Computed values

Within HSE06, Ba₂CaPd₃O₆ (Fmmm) is found to have a computed largest gap near EF of 3.138 eV and a computed HOMO-LUMO energy gap ΔEHL of 3.138 eV.
Within RS-DDH, a Zn-for-Al substitution (Zn_Al) (site 2 of 2) in ScAl₂B₃N₆ (Cm) (1 of 6 replaced) is found to have a computed largest gap near EF of 2.763 eV, a computed HOMO-LUMO energy gap ΔEHL of 1.089 eV, a total spin moment ms of the cell of 1 μB and a largest local magnetic moment (spin contribution) of 0.211 μB.
Cs₂MgPb (Cmcm) was studied in HSE06, where its computed largest gap near EF equals 0.352 eV and its computed HOMO-LUMO energy gap ΔEHL equals 0.352 eV.
Within evGW@r2SCAN, CuZnGaSe₃ (Cm) is found to have a computed largest gap near EF of 0.779 eV and a computed HOMO-LUMO energy gap ΔEHL of 0.779 eV.